With r2SCAN+rVV10, we obtain for aniline adsorbed on fluorinated monoclinic HfO2(001), with 7.6 bridging F per nm² (associative (non-dissociative) adsorption at 0.95 nm⁻²) (remark: one of several forms of this termination; the surface is metastable, as it has a lower form) a d<sub>min</sub>(N_ads-Hf_surf) of 2.38 Å, a length of the shortest N-H···O H-bond, measured from the adsorbate H atom to the acceptor of 2.25 Å, a largest adsorption-induced change in C-N bond length of 0.049 Å, a largest adsorption-induced change in N-H bond length of 0.015 Å and a maximum change in C–C bond length upon adsorption of -0.010 Å.